oxygen vacancy near the a-Y2O3/a-SiO2 interface, z = 1.7 Å into a-Y2O3 (z = 0 at interface 1), bonding neighbors: 4 Y | TASK (remark: one site in one model; shallow levels aren't counted; a lower structure may be missing) | stable charge state at the a-Y2O3 VBM: 2 e | most stable charge state when EF lies at the CBM of a-Y2O3: 0.00 e